| compound | symmetry | method | remark | E_f [eV per atom] | lab value |
|---|---|---|---|---|---|
| MoWTa3 | C2/m, monoclinic | r²SCAN | - | -0.14 | - |
| RuSn3Pb5 | Amm2 | r2SCAN+SOC | - | 0.10 | - |
| bixbyite diindium trioxide | Ia-3, cubic | HSE06 | doubtful: it includes the strain energy of another functional's geometry | -1.63 | formation enthalpy -925.27 kJ/mol (298 K) |
| In3Al2P4As | Imm2 | r2SCAN+SOC | doubtful: it includes the strain energy of another functional's geometry | -0.50 | - |